First-principles data

PBEsol ΔSCF on r2SCAN+rVV10 geometries predicts that a C atom (in CH3; bonded to 3 H, and to N of the surface) of reacted InMe3 (split into CH3In (on Ga and N), CH3 (on N) and CH3 (on Ga)) on bare GaN (10-10) substrate (adsorbate coverage of 1.01 per nm²) (remark: not checked against measurements; other products may be lower) has a C 1s CLS (ref.: C bonded to 3 H and In in InMe3 gas) of 1.22 eV.